Simulation summary

| formula | case | method | remark | Ru 3d5/2 core-electron binding energy (CEBE) from E$_F$ on a scale anchored to one measured line [eV] | ΔBE(Ru 3d5/2) vs. the substrate peak [eV] | Ru 3d5/2 initial-state shift vs. the substrate line [eV] | final-state contribution to the Ru 3d5/2 core-level shift relative to the substrate peak [eV] |
|---|---|---|---|---|---|---|---|
| (2×2)-O/Ru(0001) (0.25 ML, hcp hollow) | surface Ru atom (bonded to 9 Ru, and to F of the adsorbate; 1.2 Å below the adsorbate-free surface's top heavy atom) beside intact adsorbed ClF3, coverage 0.99 per nm² | r2SCAN ΔSCF on r2SCAN+rVV10 geometries | its lab check passed, but had no case like this; partly dissociated, with a bond stretched by over 18%; at best metastable, as a reacted form is lower | 279.83 | -0.17 | -0.10 | -0.07 |